DFT results

With r2SCAN+rVV10 shifted to the HSE06 gap, we obtain for Cl5Fr4K (space group Immm, no. 71) a refractive index at long wavelengths of 1.61, an electronic permittivity of 2.60, a refractive index at 589 nm of 1.63, a birefringence at long wavelengths of 0.002, a birefringence at 589 nm of 0.003 and a Abbe number of 47. With r2SCAN+rVV10 shifted to the HSE06 gap, we obtain for monoclinic GaTe a refractive index at long wavelengths of 2.99, an electronic permittivity of 8.94, a refractive index at 589 nm of 3.48, a birefringence at long wavelengths of 0.073, a birefringence at 589 nm of 0.148 and an onset of direct absorption at 1 per μm of 1.98 eV. When GaTe (C2/m) is measured, the electronic permittivity is 6.2. With r2SCAN+U shifted to the HSE06 gap, we obtain for CrHoO6Te (space group P-31c, no. 163) a refractive index at long wavelengths of 1.94, an electronic permittivity of 3.76, a refractive index at 589 nm of 1.97, a birefringence at long wavelengths of 0.086, a birefringence at 589 nm of 0.094 and a Abbe number of 40. With r2SCAN+U+rVV10 shifted to the HSE06 gap, we obtain for C5H6N2NiO6 (space group P-1, no. 2) a refractive index at long wavelengths of 1.71, an electronic permittivity of 2.94, a refractive index at 589 nm of 1.74, a birefringence at long wavelengths of 0.345, a birefringence at 589 nm of 0.378 and a Abbe number of 32.